Calculations on the Ir-Pt compound Ir8Pt [I4/mmm] with PBEsol (remark: without LO-TO splitting) yield a top zone-centre optical mode of 198 cm-1.
With MACE-MPA-0+D3(BJ) (machine-learned potential), we obtain for the copper hafnium selenide Cu2HfSe3 [P21/m] (remark: without LO-TO splitting) a top zone-centre optical mode of 240 cm-1.
Calculations on Bi substituting for Sb in Sc2SbSe [P-6m2] (1 in 12) with r2SCAN yield a mean density of states in a window of roughly ±0.4 eV centred on EF of 0.478 states/eV per atom.
With HSE06, we obtain for a (100)-oriented surface of zirconium selenide Zr3Se2 [I4/mmm] (5.5 Å thick layer) a workfunction of 3.6 eV.
With PET-OMAD-S (machine-learned potential), we obtain for the tantalum ruthenium germanide TaRu3Ge2 [P4/mmm] (remark: without LO-TO splitting) a top zone-centre optical mode of 256 cm-1.
Calculations on the point defect In_Sn in lanthanum iridium tin antimonide LaIr2SnSb [Cmme] (on 1 of 6 sublattice sites) with HSE06 yield a substitution energy E_sub of 0.4 eV.
Calculations on the point defect P_C (site 1 of 3) in Zr8C5N3 [R-3m] (10% P doping) with r2SCAN yield a mean density of states in a window of roughly ±0.4 eV centred on EF of 0.238 states/eV per atom.
With PBEsol, we obtain for the sodium lithium aluminum selenide NaLiAl2Se4 [I-4] a mean electronic dielectric constant ε∞ of 4.940, an isotropically averaged refractive index n(λ → ∞) of 2.223 and a linear birefringence (e-ray index minus o-ray index) of 0.021.
Calculations on the vanadium arsenide VAs4 [C2/c] with LDA yield a mean density of states in a window of roughly ±0.4 eV centred on EF of 0.500 states/eV per atom.
With HSE06, we obtain for the (001) surface of NiHfAs2 [Pnma] (13.0 Å film) a workfunction of 4.8 eV.
Calculations on a 2D slab of MoFeO4Cl [P4/nmm] (1-layer-thick film) with HSE03 (remark: not the ground state) yield a total magnetic moment per atom of 0.7 Bohr magnetons per atom.
Calculations on Hf3Ba3AsP5 [Cm] with HSE06 yield a computed bandgap of 0.0 eV.
With WC, we obtain for the neutral point defect V_O (2-fold site) in a sheet of hafnium molybdate (33 atoms per supercell) a computed max. energy gap near EF of 2.250 eV and a computed E_LUMO − E_HOMO of 0.939 eV.
Calculations on the neutral point defect V_Se in manganese mercury selenide MnHgSe2 [P63/mmc] (32 atoms per supercell) with r2SCAN yield an avg. 1NN radial relaxation around the defect (+ outward, − inward) of 0.164 Å and a largest displacement magnitude among host-lattice atoms of 0.311 Å.
Calculations on the Y-Zr-Al compound YZr3Al8 [P3m1] with WC yield a mean density of states in a window of roughly ±0.4 eV centred on EF of 0.427 states/eV per atom.
Calculations on a (11-20)-oriented surface of Mo-Ru-Cu-Al compound Mo2Ru4CuAl [R-3m] (10.6 Å thick layer) with r2SCAN yield a workfunction of 4.8 eV.